DFT results

MoVS4, sheet, +2% uniaxial strain in its plane, at right angles to a shortest lattice vector, other dimensions held | optB86b-vdW | work function Φ: 6.13 eV
HfSe2, sheet, on the lattice of HfS2 | DFT (LDA) | work function Φ: 5.34 eV
Sb1 Te4 V1, two-dimensional structure, +3% in-plane uniaxial strain perpendicular to the shortest lattice vector, other dimensions fixed | DFT-PBE | work function Φ: 5.11 eV
ZrSnSe4, sheet | DFT-r2SCAN | work function Φ: 6.01 eV